Simulation summary

tetragonal SmMg2Si2 (P4/mmm, #123) by r2SCAN => fully quasi-harmonic mean linear thermal expansivity at T = 300 K computed with r2SCAN 13.4 10⁻⁶/K, percentage of the positive CTE contribution offset by negative-Grüneisen modes at 300 K (r2SCAN) 0.00 %
orthorhombic Y2Cu3Ga5 (Ibam, #72) by r2SCAN => fully quasi-harmonic mean linear thermal expansivity at T = 300 K computed with r2SCAN 15.4 10⁻⁶/K, percentage of the positive CTE contribution offset by negative-Grüneisen modes at 300 K (r2SCAN) 0.00 %